Simulation summary

Formula  System  Functional  Remark  Isotropic part of the ⁴⁷Ti hyperfine tensor [MHz]  ⁴⁷Ti anisotropic hyperfine coupling b (A∥ = a + 2b) [MHz]
rutile TiO₂  Fe_{Ti} center, charge -1, spin 5/2, about D2h symmetry, nucleus: Ti with 6 O at 1.90 to 2.05 Å, 3.51 Å from the atom with the most spin, mean of 4 alike  PBEsol on HSE06 geometries  hardly checked against measurements for such a metal  -0.46  -0.17